DFT (PBEsol) gives TiCaB$_4$C$_4$ (No. 83) ((001)-plane biaxial strain: -3%) a strain normal to the (001) plane of 0.517 %.
MACE-MPA-0 (machine-learned potential) gives Hg2AsBr (P3m1) (on the lattice of Cd2AsBr) a lowest optical phonon at the zone centre (negative if imaginary) of 18.66 cm⁻¹.